DFT results

r2SCAN+rVV10 run on CsRaPSe4 (P21/m) finished: E_hull = 0.0 meV atom⁻¹, cohesive energy (E_coh) = 3.63 eV/atom, volumetric mass density = 4.96 g/cm^3, heat of formation with spin-orbit effects included = -1.229 eV/atom
HSE06 run on CuTiS2 (R3m) finished: max. abs. magnetic moment per Ti atom (within atomic spheres) = 0.68 Bohr magnetons
r2SCAN+rVV10 run on SrLa2Te3 (Immm) finished: computed E_gap = 0.00 eV
r2SCAN+rVV10 run on Ba3LaY2Te6 (C2/m) finished: heat of formation = -1.86 eV/atom
r2SCAN+rVV10 run on MnTeI (Pmmn) finished: computed E_gap = 0.00 eV
r2SCAN + SOC run on Tl6CdCl8 (Fm-3m) finished: SOC-corrected r2SCAN band gap = 2.59 eV
r2SCAN + SOC run on La(CN2)Cl (P21/m) finished: magnitude of the valence-band spin splitting = 0.00 meV, VB spin-splitting coefficient α = 0.00 eV Å, spin-orbit-induced spin splitting in the conduction band = 0.00 meV, k-linear conduction-band spin-splitting coefficient = 0.00 eV Å
r2SCAN run on Li2CuF6 (Pnnm) finished: mean atomic volume = 10.7 Å^3/atom
r2SCAN run on Co2Ir3Pt2 (Cmmm) finished: computed E_gap = 0.00 eV
r2SCAN run on Sc2Fe3Ir (P63/mmc) finished: ρλ along the worst axis = 27.0 ×10⁻¹⁶ Ω m², transport spin polarization = 15 %
r2SCAN run on VGe (Cmcm) finished: Drude plasma energy ħΩ_p = 2.13 eV, square root of the mean-square Fermi velocity = 2.58 ×10⁵ m/s, bulk resistivity × electron mean free path = 29.2 ×10⁻¹⁶ Ω m², smallest intraband plasma frequency = 0.99 eV, largest principal plasma frequency = 3.20 eV, ρλ product along the best axis = 13.1 ×10⁻¹⁶ Ω m²
HSE06 run on FeAu2ScO6 (C2/c) finished: max. abs. magnetic moment per Fe atom (within atomic spheres) = 3.96 Bohr magnetons, max. abs. magnetic moment per O atom (within atomic spheres) = 0.11 Bohr magnetons
r2SCAN+U run on SrCoF6 (C2/m) finished: magnitude of e²qQ/h at the Co site = 135 MHz, highest Co NQR frequency = 27.3 MHz
r2SCAN+rVV10 run on Sr6BiSb2P (P21/c) finished: conduction-band effective mass = 0.21 m₀
r2SCAN run on VCrCo (P4/nmm) finished: absorptive part of the interband relative permittivity at 0.5 eV = 54, absorptive part of the interband relative permittivity at 0.75 eV = 33, absorptive part of the interband relative permittivity at 1 eV = 26, absorptive part of the interband relative permittivity at 1.25 eV = 35, absorptive part of the interband relative permittivity at 1.5 eV = 39, absorptive part of the interband relative permittivity at 2 eV = 34
r2SCAN run on Sc4Co2CuZn (R-3m) finished: heat of formation = -0.29 eV/atom